Crystal; Case; Theory; Remark; Bader charge on O in the ground state [e]; Bader charge on core-ionised O, counting the hole's positive charge [e]
clean m-HfO2(-111); "surface O atom (bonded to 3 Hf, and to S of the adsorbate; 0.2 Å below the adsorbate-free surface's top heavy atom) beside reacted SF4 (split into F3S (on Hf and O) and F (on Hf)), θ = 0.76 nm⁻²"; r2SCAN on r2SCAN+rVV10 geometries; other products may be lower; -1.35; -0.80